Calculated properties

1. BaSi6N8 (Imm2), N vacancy, site 4c at 0.22 0 0.54: r2SCAN with HSE06 band edges E_ZPL (hole capture, initial charge 0) 3.34 eV, reorganisation energy λ for hole capture by a centre of charge 0 0.74 eV, mean phonon energy Eph for capture of a hole by the 0 charge state 79 meV, lower bound on the Huang–Rhys factor S for hole capture in charge state 0 9.3, classical hole capture barrier (q = 0) 2.29 eV, PL peak position for radiative hole capture by the 0 charge state 2.60 eV
2. TlPt2Se3 (P-3m1), N on Se's site: r2SCAN with HSE06 band edges number of singly occupied orbitals in the 0 charge state 1, number of singly occupied orbitals in the -1 charge state 0.00
3. YScO3 (Ibca, No. 73), Sc-on-Y antisite, 8e site at (0, 0.25, 0.04), most favorable growth conditions for the defect: r2SCAN with HSE06 band edges (remark: further charges may be stable) defect formation energy of the 0 charge state for EF at the valence band edge 0.03 eV
4. cubic ScN (110), ScN termination above ScN, from the bulk band edges: r2SCAN EA 3.19 eV
5. ordered inverse spinel Zn2SnO4 (110) (P4122, No. 91), half a plane of Zn termination above ZnO, from the bulk band edges: r2SCAN EA 4.34 eV [measured: Zn2SnO4 (Fd-3m): electron affinity 4.33 eV]
6. h-YInO3: r2SCAN with HSE06 band edges p-type doping limit above the VBM 0.97 eV, n-type Fermi-level limit below the conduction band edge -0.86 eV
7. NbS2 (P63/mmc, No. 194): r2SCAN+rVV10 computed monolayer band gap 0.28 eV, computed smallest direct gap of the isolated layer 0.38 eV
8. Mn5O8 (110) (C2/m, No. 12), O termination above O and Mn, from the bulk band edges: HSE06 EA 4.50 eV